Relaxed structures from a DFT study of these cases:
- perovskite BaTiO3 with 4 Na for Ba and 4 Nb for Ti in 8 formula units; one quasi-random cell, stress-free
- perovskite NaNbO3; stress-free

They can include metastable forms, forms that only their symmetry keeps from distorting, and reference structures, such as a clean host or a free molecule. Many lattices were held, and may come from another functional. Learned potentials proposed many of the starting structures, and made any amorphous part.

A crystal, started in the perovskite structure (4 Ba, 4 Na, 4 Nb, 24 O and 4 Ti atoms), loosely relaxed in PBEsol with the lattice free:
40
Lattice="8.0045 0.0009 0.027 0.0009 7.9322 0.0126 0.0269 0.0126 7.9181" pbc="T T T"
O 2.038 5.921 0.047
O 2.039 1.977 0.05
O 6.068 2.004 0.055
O 6.098 5.952 0.063
Ti 5.859 1.95 1.942
Ti 1.963 1.991 1.902
O 6.059 0.02 2.044
O 0.124 1.989 2.009
O 4.077 2.001 2.024
O 2.068 3.964 2.007
Nb 2.022 5.894 1.97
Nb 5.964 5.863 2.033
O 0.054 5.956 2.017
O 2.07 7.92 2.019
O 6.098 3.977 2.053
O 4.063 5.936 2.057
Ba 0.047 0.066 3.95
Na 0.015 3.816 3.861
Na 3.722 3.88 3.908
Ba 3.952 0.051 3.968
O 2.079 1.982 4.019
O 6.045 1.983 4.018
O 2.08 5.945 3.998
O 6.072 6.004 4.025
Nb 5.939 2.04 5.932
Ti 1.984 2.139 5.858
Ti 1.947 6.006 5.909
O 0.062 1.988 5.961
O 4.056 1.984 5.997
O 2.067 3.955 5.992
O 6.084 3.989 6.012
O 4.069 5.944 5.993
Nb 5.919 5.943 5.991
O 0.075 5.958 5.982
O 2.058 7.87 5.976
O 6.063 7.941 6.001
Na 3.758 0.155 7.84
Ba 0.062 0.058 7.913
Na 3.787 3.847 7.853
Ba 0.064 3.934 7.915

A crystal, started in the perovskite structure (BaNaNbTiO6), relaxed in PBEsol with the lattice free:
{"group": "Cc", "cell": {"a": 11.308, "b": 11.244, "c": 7.912, "beta": 90.47}, "sites": [["Ba", "4a", 0.004, 0, 0.0007], ["Ba", "4a", 0.2483, 0.2439, 0.5007], ["Na", "4a", 0.2359, 0.2312, 0.0112], ["Na", "4a", 0.4713, 0.0035, 0.0084], ["Nb", "4a", 0.2418, 0.4954, 0.2452], ["Nb", "4a", 0.497, 0.2428, 0.254], ["O", "4a", 0.0031, 0.2497, 0.9961], ["O", "4a", 0.0064, 0.251, 0.4963], ["O", "4a", 0.1289, 0.1267, 0.7475], ["O", "4a", 0.1296, 0.3762, 0.7443], ["O", "4a", 0.1311, 0.3726, 0.2437], ["O", "4a", 0.1324, 0.1203, 0.247], ["O", "4a", 0.2545, 0.0006, 0.4943], ["O", "4a", 0.2575, 0.4966, 0.4953], ["O", "4a", 0.3789, 0.3746, 0.2461], ["O", "4a", 0.3797, 0.1233, 0.2475], ["O", "4a", 0.3805, 0.3744, 0.745], ["O", "4a", 0.3808, 0.126, 0.7447], ["Ti", "4a", 0.2447, 0.0008, 0.26], ["Ti", "4a", 0.4872, 0.2443, 0.7571]]}

A crystal, started in the perovskite structure (BaNaNbTiO6), relaxed in r2SCAN+rVV10 with the lattice free:
{"group": "Cc", "cell": {"a": 11.335, "b": 11.259, "c": 7.916, "beta": 90.54}, "sites": [["Ba", "4a", 0.004, 0.0001, 0.5005], ["Ba", "4a", 0.2485, 0.244, 0.5006], ["Na", "4a", 0.2334, 0.2303, 0.0122], ["Na", "4a", 0.4704, 0.004, 0.0082], ["Nb", "4a", 0.2408, 0.4954, 0.2447], ["Nb", "4a", 0.4963, 0.2421, 0.2539], ["O", "4a", 0.0035, 0.2504, 0.996], ["O", "4a", 0.0067, 0.2526, 0.4963], ["O", "4a", 0.1293, 0.377, 0.7453], ["O", "4a", 0.1298, 0.1271, 0.7484], ["O", "4a", 0.1314, 0.3724, 0.242], ["O", "4a", 0.1333, 0.1201, 0.2469], ["O", "4a", 0.2555, 0.0002, 0.9943], ["O", "4a", 0.2572, 0.4961, 0.4951], ["O", "4a", 0.3789, 0.3739, 0.2455], ["O", "4a", 0.3803, 0.1227, 0.2474], ["O", "4a", 0.3804, 0.3734, 0.7458], ["O", "4a", 0.382, 0.1248, 0.7447], ["Ti", "4a", 0.2451, 0.0002, 0.2602], ["Ti", "4a", 0.4869, 0.2437, 0.7571]]}

A crystal, started in the perovskite structure (BaNaNbTiO6), relaxed in LDA with the lattice free:
{"group": "Cc", "cell": {"a": 11.206, "b": 11.14, "c": 7.845, "beta": 90.5}, "sites": [["Ba", "4a", 0.0045, 0.0002, 0.5001], ["Ba", "4a", 0.249, 0.2439, 0.5005], ["Na", "4a", 0.2333, 0.2291, 0.0137], ["Na", "4a", 0.4685, 0.0048, 0.0089], ["Nb", "4a", 0.243, 0.495, 0.2443], ["Nb", "4a", 0.4981, 0.2424, 0.2532], ["O", "4a", 0.0031, 0.2494, 0.9974], ["O", "4a", 0.0066, 0.2515, 0.4965], ["O", "4a", 0.1293, 0.3767, 0.7439], ["O", "4a", 0.1293, 0.1274, 0.748], ["O", "4a", 0.1314, 0.3706, 0.2427], ["O", "4a", 0.1315, 0.1204, 0.2477], ["O", "4a", 0.2542, 0.0001, 0.9959], ["O", "4a", 0.2582, 0.496, 0.4946], ["O", "4a", 0.3787, 0.1226, 0.2484], ["O", "4a", 0.3794, 0.3747, 0.2456], ["O", "4a", 0.3802, 0.3747, 0.7448], ["O", "4a", 0.3809, 0.1248, 0.7444], ["Ti", "4a", 0.2459, 0.0006, 0.2588], ["Ti", "4a", 0.4886, 0.244, 0.7557]]}
